Computed values

| formula | symmetry | case | functional | remark | result |
|---|---|---|---|---|---|
| polar orthorhombic hafnia | Pca2<sub>1</sub> | P = 2.5 GPa | DFT (PBEsol) | - | hole eff. mass (directional harmonic avg.) 1.940 m_e |
| Na<sub>6</sub>CTe | P-6m2 | - | DFT-LDA | - | heat of formation 0.16 eV atom⁻¹ |
| Pd<sub>2</sub>CaP<sub>2</sub> | I4/mmm | - | WC | - | DOS within ~0.2 eV of E<sub>F</sub> 0.376 states/eV per atom |
| GeSb2S4 | - | sheet, -2.4% uniaxial strain in its plane, at right angles to a shortest lattice vector | r2SCAN+rVV10 | doubtful | electron affinity 4.76 eV |